| Formula | Symmetry | Case | Functional | Remark | Result |
|---|---|---|---|---|---|
| SrPbMgH₆ | P3m1, No. 156 | +3.6% shear strain between [0001] and [1-100] | SCAN0 | - | calculated VBM–CBM gap 2.96 eV |
| Sn₃SSe₃Te₂ | P3m1, No. 156 | - | r2SCAN+D3(BJ) | - | enthalpy of formation -0.32 eV/atom |
| MgPb₃TeS₂Se | P1, No. 1 | at 1 GPa | hybrid DFT (HSE06) | - | d_max from Te to its first coordination shell 3.301 Å; ΔV/V_0 -3.213 % |
| CoAgCuAl | Pmmm, No. 47 | - | DFT-PBEsol | without LO-TO splitting | maximum zone-center phonon frequency (no LO-TO splitting) 312 cm^-1 |
| C₂Cl₄N₃P | Cmcm, No. 63 | at 1.5 GPa | TASK | doubtful | effective mass of electrons 4.60 m_e |
| MgZn₅S₅Se | P3m1, No. 156 | - | DFT (LDA) | - | atomic volume 20.0 Å³ per atom |
| manganese tetraboride | Immm, No. 71 | +3% shear strain between [001] and [100] | v2-sregTM | - | calculated VBM–CBM gap 0.00 eV |
| pentavanadium octasulfide | C2/m, No. 12 | +1.5% biaxial strain in the (100) plane | DFT-PBEsol | - | net magnetization 0.12 Bohr magnetons per atom |
| LiAgCrO₄ | I4̄, No. 82 | +2.4% uniaxial strain along [001] | DFT-PBEsol | - | calculated VBM–CBM gap 1.53 eV |
| C₂H₆Hg | P2₁/c, No. 14 | - | DFT (LDA) | - | effective mass of electrons 1.37 m_e |
| PdPtLiZn | I4/mmm | - | PET-OMAD-S (machine-learned potential) | - | Voigt–Reuss–Hill shear modulus 53.51 GPa; aggregate Young's modulus Y (VRH) 141.2 GPa; c11 221.1 GPa; c12 53.18 GPa; c13 108.2 GPa; c33 190.9 GPa |
| Gd₂MoO₆ | I4̄2m, No. 121 | - | mBEEF | - | net magnetization 1.56 Bohr magnetons per atom |